DFT results

At the r²SCAN level, YFeRh<sub>4</sub>Ga<sub>2</sub> (112) (P4/mmm, #123) (2 Rh termination above YFeGa<sub>2</sub>) shows a surface energy of 1.65 J/m².
According to r²SCAN, Sr<sub>2</sub>BN<sub>2</sub>I (001) (P2<sub>1</sub>/m, #11) (SrNI termination above B, from the bulk band edges) has an electron affinity (EA) of 1.33 eV.
At the r2SCAN+rVV10 level, InAsS<sub>3</sub> (101) (Pnma, #62) (As termination above S and S) shows a perpendicular relaxation of the outermost arsenic atoms away from the slab's central plane of -0.24 Å.
At the r²SCAN level, a neutral vacancy on the Ga sublattice in Ga<sub>7</sub>AlP<sub>8</sub> (F-43m, #216) (lattice site 4a (0 0 0), μ_Ga at the Ga-rich limit) shows an unrelaxed formation energy E<sub>f</sub> of 5.02 eV.
At the r²SCAN level, gallium dissolved at low concentration in Co<sub>3</sub>NiSi<sub>8</sub> (Pm-3m, #221) (remark: it replaces Si; with a chemical potential of -0.3 eV for the replaced atom) shows an enthalpy of solution from the pure element of 0.33 eV.
At the HSE06 level, Na<sub>2</sub>Gd<sub>2</sub>Ti<sub>3</sub>O<sub>10</sub> (001) (I4/mmm, #139) (Na termination above O, from the bulk band edges) shows a valence band maximum below the vacuum level of 5.74 eV.
According to r²SCAN, layered LiRhO<sub>2</sub> (10-17) (half a plane of Li termination above O, from the bulk band edges) has a valence band maximum below the vacuum level of 4.19 eV.
According to r2SCAN with HSE06 band edges, interstitial O in Hf3ZrO8 (P1) (in the growth that favours it most) has a formation energy E<sub>f</sub> of the defect with charge +2 for a Fermi level at the top of the valence band of 1.85 eV, a formation energy E<sub>f</sub> of the defect with charge +1 for a Fermi level at the top of the valence band of 1.94 eV, a formation energy E<sub>f</sub> of the defect with charge 0 for a Fermi level at the top of the valence band of 2.72 eV, a formation energy E<sub>f</sub> of the defect with charge -1 for a Fermi level at the top of the valence band of 5.34 eV and a formation energy E<sub>f</sub> of the defect with charge -2 for a Fermi level at the top of the valence band of 7.16 eV.
According to r2SCAN+rVV10 with HSE06 band edges, a vacancy on the S sublattice in Ag<sub>3</sub>SbSe<sub>2</sub>S<sub>2</sub> (C2, #5) (in the growth environment that most promotes this defect) (remark: further charges may be stable) has a formation energy E<sub>f</sub> of the defect with charge 0 for a Fermi level at the top of the valence band of 0.65 eV.
At the r²SCAN level, PbIn<sub>2</sub>S<sub>4</sub> (101) (Pnma, #62) (S termination above In, from the bulk band edges) shows an electron affinity (EA) of 5.11 eV.
According to r2SCAN+rVV10, Mg<sub>4</sub>Se<sub>3</sub>S (010) (Pmn2<sub>1</sub>, #31) (Mg<sub>2</sub>SeS termination above Mg<sub>2</sub>Se<sub>2</sub>, from the bulk band edges) has an electron affinity (EA) of 3.11 eV.
According to r²SCAN, the (131) surface of Ti6C5 (C2/m) (ending in Ti6C5 over Ti6C5) has a directionally averaged tensile surface stress of 3.0 N/m.